Computed values

We ran B3LYP-D4/C-PCM with no outer waters on aqueous-phase [Fe(OH)4]− (tetrahedral, sextet) and found that its harmonic wavenumber of the highest-frequency mode is 3805 cm⁻¹.